Computed values

With r2SCAN meta-GGA, we obtain for an interstitial Al atom in intermetallic Fe7Ni5 in #65 a change in total magnetization of the cell upon insertion of one Al atom of -0.81 Bohr magnetons.
With r2SCAN meta-GGA, we obtain for an interstitial Al atom in wadsleyite (Mg2O4Si) in #74 a change in total magnetization of the cell upon insertion of one Al atom of 0.00 Bohr magnetons.